Simulation summary

Task: estimate the hybrid DFT (HSE06) result for a (10-10)-oriented K2Pb2Ge2O7 surface (space group No. 147) (10.0 Å film).
Answer: mean nearest-neighbour (NN) spacing 1.951 Å, z_max − z_min of the slab's atomic positions 8.196 Å and shortest interatomic distance 1.686 Å

Q: What does DFT (r2SCAN) give for the (100) surface of Nb2NiGe2 (space group C2/m) (4.3 Å film)?
A: The mean nearest-neighbour (NN) spacing is 2.497 Å, the z_max − z_min of the slab's atomic positions is 3.751 Å and the shortest interatomic distance is 2.293 Å.

Q: What does DFT (r2SCAN) give for a (10-11)-oriented Pd7Ag2 surface (space group No. 162) (10.6 Å film)?
A: The mean nearest-neighbour (NN) spacing is 2.714 Å, the z_max − z_min of the slab's atomic positions is 9.600 Å and the shortest interatomic distance is 2.666 Å.

Q: What does DFT (r2SCAN) give for a (11-20)-oriented YbPt2B surface (space group No. 180) (3.6 Å film)?
A: The mean nearest-neighbour (NN) spacing is 2.134 Å, the z_max − z_min of the slab's atomic positions is 2.628 Å and the shortest interatomic distance is 1.920 Å.

Q: What does DFT (r2SCAN) give for a (100)-oriented RuPd2NiGe2 surface (space group No. 137) (7.3 Å film)?
A: The mean nearest-neighbour (NN) spacing is 2.424 Å, the z_max − z_min of the slab's atomic positions is 5.623 Å and the shortest interatomic distance is 2.387 Å.

Q: What does DFT-PBEsol give for the (010) surface of Sr3ZnIn (space group Cmcm) (10.8 Å film)?
A: The mean nearest-neighbour (NN) spacing is 3.355 Å, the z_max − z_min of the slab's atomic positions is 7.516 Å and the shortest interatomic distance is 3.331 Å.

Task: estimate the DFT (r2SCAN) result for a (101)-oriented Sc2Ge surface (space group No. 129) (10.6 Å film).
Answer: mean nearest-neighbour (NN) spacing 2.760 Å, z_max − z_min of the slab's atomic positions 9.150 Å and shortest interatomic distance 2.618 Å

Task: estimate the DFT-PBEsol result for a (100)-oriented U2Co2Al surface (space group No. 127) (14.0 Å film).
Answer: mean nearest-neighbour (NN) spacing 2.537 Å, z_max − z_min of the slab's atomic positions 12.72 Å and shortest interatomic distance 2.461 Å

Task: estimate the DFT-PBEsol result for a (010)-oriented La6C2N surface (space group No. 12) (3.6 Å film).
Answer: mean nearest-neighbour (NN) spacing 2.319 Å, z_max − z_min of the slab's atomic positions 2.386 Å and shortest interatomic distance 2.303 Å

Task: estimate the DFT-PBEsol result for a (110) slab of HfIrSn (about 9 Å thick, with Co for the outermost Ir).
Answer: mean nearest-neighbour (NN) spacing 2.540 Å, thickness excluding van der Waals radii 6.520 Å and separation between a replacement atom and the closest atom in the rest of the thin film 2.442 Å

Q: What does DFT (r2SCAN) give for a (001)-oriented PdCu2 surface (space group No. 139) (13.4 Å film)?
A: The mean nearest-neighbour (NN) spacing is 2.508 Å, the z_max − z_min of the slab's atomic positions is 11.85 Å and the shortest interatomic distance is 2.451 Å.

Task: estimate the DFT (r2SCAN) result for a (001)-oriented MgPd2 surface (space group No. 62) (8.1 Å film).
Answer: mean nearest-neighbour (NN) spacing 2.635 Å, z_max − z_min of the slab's atomic positions 6.576 Å and shortest interatomic distance 2.554 Å